Compound & Space group & Theory & Remark & Result \\
\hline
ZrSSe & R3m, rhombohedral & GFN1-xTB (tight binding) & doubtful: it relaxed to a cell whose proportions differ from the given one's by over 8% & calculated smallest direct gap 0.518 eV \\
Hf3W3Sb2 & R32, rhombohedral & PET-MAD-S 1.6 (machine-learned potential) & - & shear modulus (Hill average) 77.34 GPa; Young's modulus (Hill average) 201.8 GPa; elastic constant C11 276.5 GPa; elastic constant C12 119.0 GPa; elastic constant C13 126.4 GPa; elastic constant C33 253.4 GPa \\